First-principles data

crystal & space group & functional & ρ(300 K) [μΩ·cm] & expt. \\
\hline
orthorhombic CGeV3 & No. 63 & r2SCAN & 52.0 & - \\
cubic Cu16Mg6Si7 & No. 225 & r2SCAN & 12.0 & - \\
Li & Fm-3m & r2SCAN & 8.7 & Li (bcc, Im-3m): resistivity 8.5 μΩ cm \\
orthorhombic InPd2 & No. 62 & r2SCAN & 11.0 & - \\
tetragonal HfN2Sc & No. 123 & r2SCAN & 10.0 & - \\
alpha-CTa2 & - & PBEsol + SOC & 28.0 & resistivity 49 μΩ cm (293 K) \\
orthorhombic BaCuSn2 & No. 63 & PBEsol + SOC & 37.0 & - \\
tetragonal Ge2Ru2Sr & No. 139 & r2SCAN & 28.0 & - \\
cubic Mn2Se4Zn & No. 227 & PBEsol & 94.0 & - \\
T1-Mo5Si3 & - & r2SCAN & 44.0 & resistivity 45.9 μΩ cm (tetragonal T1) \\
NaCl-type AsTh & - & r2SCAN & 18.0 & - \\
tetragonal CuZr2 & No. 139 & r2SCAN & 34.0 & - \\
tetragonal Cu2Sc & No. 139 & r2SCAN & 13.0 & - \\
tetragonal CaGe2Ir2 & No. 139 & r2SCAN & 15.0 & - \\
half-Heusler MgNiSb & - & r2SCAN & 8.6 & - \\
cubic Ge6Rh7Sc4 & No. 229 & r2SCAN & 42.0 & - \\